Computed values

With r²SCAN, we obtain for an O atom (bonded to 1 In, 1 Ga and 1 Zn; 3.06 Å from the defect) at an O vacancy holding two H (charge 0; as two H on metals; the missing O was bonded to 3 In and 1 Zn; nearest metals In at 2.1 Å, In at 2.3 Å, Zn at 2.3 Å, In at 2.4 Å and Zn at 2.9 Å) in InGaZnO₄ with an amorphous structure (remark: not checked against measurements; a learned potential made the glass; includes a lasting rearrangement of the glass; with the core hole its sign may differ) an initial-state O 1s core-level shift (CLS) from the mean O binding energy in the defect-free film of -0.41 eV and an initial-state ΔBE(O 1s) vs. the same atom without the defect of -0.02 eV.
With r²SCAN, we obtain for an O atom (bonded to 2 In and 2 Zn; 2.55 Å from the defect) at an O vacancy holding one H (charge -1; as H on metal; the missing O was bonded to 3 In and 1 Zn; nearest metals Zn at 1.7 Å, In at 2.1 Å, In at 2.4 Å, In at 2.5 Å and In at 3.5 Å) in amorphous indium gallium zinc oxide with an atomic ratio of In:Ga:Zn = 3:1:2 (remark: not checked against measurements; a learned potential made the glass; it may ionize in a larger cell; metals trap two of the electrons, and in HSE06 such forms are almost never as stable as charge +1; without the cell's charged background, about 0.2 eV higher per unit of positive charge; with the core hole its sign may differ) an initial-state O 1s core-level shift (CLS) from the mean O binding energy in the defect-free film of 0.36 eV and an initial-state ΔBE(O 1s) vs. the same atom without the defect of 0.26 eV.
Calculations on an O atom (bonded to 3 Ga; 3.39 Å from the defect) at an O vacancy holding one H (charge -1; as H on metal; the missing O was bonded to 4 Ga; nearest metals Ga at 1.2 Å, Ga at 1.5 Å, Ga at 3.2 Å, Ga at 3.4 Å and Ga at 3.4 Å) in amorphous Ga2O3 with r²SCAN (remark: not checked against measurements; a learned potential made the glass; metals trap two of the electrons, and in HSE06 such forms are almost never as stable as charge +1; without the cell's charged background, about 0.2 eV higher per unit of positive charge; with the core hole its sign may differ) yield an initial-state O 1s core-level shift (CLS) from the mean O binding energy in the defect-free film of 0.26 eV and an initial-state ΔBE(O 1s) vs. the same atom without the defect of -0.04 eV.
Calculations on an O atom (bonded to 1 In and 2 Ga; 1.79 Å from the defect) at interstitial H (charge +1; as a hydroxyl; nearest metals In at 2.6 Å, In at 2.7 Å, In at 2.8 Å, Ga at 2.8 Å and In at 3.0 Å) in amorphous indium gallium zinc oxide with an atomic ratio of In:Ga:Zn = 3:1:1 with r²SCAN (remark: not checked against measurements; a learned potential made the glass; without the cell's charged background, about 0.2 eV higher per unit of positive charge; with the core hole its sign may differ) yield an initial-state O 1s core-level shift (CLS) from the mean O binding energy in the defect-free film of 0.64 eV and an initial-state ΔBE(O 1s) vs. the same atom without the defect of 0.45 eV.
Calculations on an O atom (of a hydroxyl; neighbours Zn at 2.02 Å (which has 4 O), Zn at 2.11 Å (5 O), Zn at 2.12 Å (4 O); H at 0.968 Å; 0.97 Å from the defect) at interstitial H (charge +1; as a hydroxyl; nearest metals Zn at 2.3 Å, Zn at 2.4 Å, Zn at 2.5 Å, Zn at 2.7 Å and Zn at 2.7 Å) in Ga-Zn-O in the amorphous phase (Ga:Zn at. ratio 1:5) with r²SCAN (remark: not checked against measurements; a learned potential made the glass; includes a lasting rearrangement of the glass; without the cell's charged background, about 0.2 eV higher per unit of positive charge; with the core hole its sign may differ) yield an initial-state O 1s core-level shift (CLS) from the mean O binding energy in the defect-free film of 0.60 eV and an initial-state ΔBE(O 1s) vs. the same atom without the defect of 1.17 eV.
Calculations on an O atom (bonded to 1 In, 1 Ga and 1 Zn; 3.04 Å from the defect) at an O vacancy holding one H (charge -1; as H on metal; the missing O was bonded to 1 In and 2 Zn; nearest metals Zn at 1.9 Å, Zn at 2.3 Å, Zn at 2.9 Å, In at 2.9 Å and Zn at 3.3 Å) in amorphous indium gallium zinc oxide with an atomic ratio of In:Ga:Zn = 1:1:2 with r²SCAN (remark: not checked against measurements; a learned potential made the glass; it may ionize in a larger cell; metals trap two of the electrons, and in HSE06 such forms are almost never as stable as charge +1; includes a lasting rearrangement of the glass; without the cell's charged background, about 0.2 eV higher per unit of positive charge; with the core hole its sign may differ) yield an initial-state O 1s core-level shift (CLS) from the mean O binding energy in the defect-free film of -0.23 eV and an initial-state ΔBE(O 1s) vs. the same atom without the defect of -0.03 eV.
Calculations on an O atom (bonded to 1 Ga and 2 Zn; 3.02 Å from the defect) at an O vacancy holding one H (charge +1; as H on metal; the missing O was bonded to 2 Ga and 2 Zn; nearest metals Ga at 1.9 Å, Zn at 2.1 Å, Zn at 2.5 Å, Ga at 3.0 Å and Zn at 3.1 Å) in amorphous indium gallium zinc oxide with an atomic ratio of In:Ga:Zn = 1:3:6 with r²SCAN (remark: not checked against measurements; a learned potential made the glass; without the cell's charged background, about 0.2 eV higher per unit of positive charge; with the core hole its sign may differ) yield an initial-state O 1s core-level shift (CLS) from the mean O binding energy in the defect-free film of -0.43 eV and an initial-state ΔBE(O 1s) vs. the same atom without the defect of 0.05 eV.
Calculations on an O atom (bonded to 3 In and 1 Zn; 3.01 Å from the defect) at an O vacancy (charge 0; the missing O was bonded to 2 In and 1 Ga; nearest metals Ga at 1.4 Å, In at 1.8 Å, In at 2.3 Å, Zn at 2.7 Å and Zn at 3.4 Å) in amorphous indium gallium zinc oxide with an atomic ratio of In:Ga:Zn = 4:2:3 with r²SCAN (remark: not checked against measurements; a learned potential made the glass; with the core hole its sign may differ) yield an initial-state O 1s core-level shift (CLS) from the mean O binding energy in the defect-free film of -0.26 eV and an initial-state ΔBE(O 1s) vs. the same atom without the defect of 0.04 eV.
With r²SCAN, we obtain for an O atom (bonded to 3 In and 1 Ga; 2.60 Å from the defect) at interstitial H (charge +1; as a hydroxyl; nearest metals Ga at 2.4 Å, In at 2.5 Å, Ga at 2.5 Å, In at 2.6 Å and In at 3.3 Å) in In-Ga-O in the amorphous phase (In:Ga at. ratio 3:1) (remark: not checked against measurements; a learned potential made the glass; without the cell's charged background, about 0.2 eV higher per unit of positive charge; with the core hole its sign may differ) an initial-state O 1s core-level shift (CLS) from the mean O binding energy in the defect-free film of 0.42 eV and an initial-state ΔBE(O 1s) vs. the same atom without the defect of 0.17 eV.
With r²SCAN, we obtain for an O atom (bonded to 1 Ga and 2 Zn; to 1 In, 1 Ga and 2 Zn without the defect; 3.12 Å from the defect) at an O vacancy holding one H (charge +1; as H on metal; the missing O was bonded to 4 Zn; nearest metals Zn at 2.1 Å, Zn at 2.3 Å, Zn at 2.4 Å, Zn at 2.6 Å and Zn at 3.3 Å) in amorphous indium gallium zinc oxide with an atomic ratio of In:Ga:Zn = 1:1:4 (remark: not checked against measurements; a learned potential made the glass; includes a lasting rearrangement of the glass; without the cell's charged background, about 0.2 eV higher per unit of positive charge; with the core hole its sign may differ) an initial-state O 1s core-level shift (CLS) from the mean O binding energy in the defect-free film of 0.09 eV and an initial-state ΔBE(O 1s) vs. the same atom without the defect of -0.29 eV.
Calculations on an O atom (bonded to 1 Ga and 2 Zn; to 1 In, 2 Ga and 1 Zn without the defect; 3.10 Å from the defect) at interstitial H (charge +1; as a hydroxyl; nearest metals Zn at 2.4 Å, In at 2.6 Å, Zn at 2.6 Å, Ga at 2.7 Å and In at 2.8 Å) in amorphous indium gallium zinc oxide with an atomic ratio of In:Ga:Zn = 2:1:1 with r²SCAN (remark: not checked against measurements; a learned potential made the glass; includes a lasting rearrangement of the glass; without the cell's charged background, about 0.2 eV higher per unit of positive charge; with the core hole its sign may differ) yield an initial-state O 1s core-level shift (CLS) from the mean O binding energy in the defect-free film of 0.38 eV and an initial-state ΔBE(O 1s) vs. the same atom without the defect of 0.10 eV.
With r²SCAN, we obtain for an O atom (bonded to 2 In and 1 Zn; 3.43 Å from the defect) at an O vacancy (charge +2; the missing O was bonded to 3 In; nearest metals In at 2.2 Å, In at 2.9 Å, In at 3.0 Å, Zn at 3.1 Å and Ga at 3.6 Å) in amorphous In-Ga-Zn oxide (In:Ga:Zn = 2:1:2) (remark: not checked against measurements; a learned potential made the glass; without the cell's charged background, about 0.2 eV higher per unit of positive charge; with the core hole its sign may differ) an initial-state O 1s core-level shift (CLS) from the mean O binding energy in the defect-free film of -0.17 eV and an initial-state ΔBE(O 1s) vs. the same atom without the defect of 0.08 eV.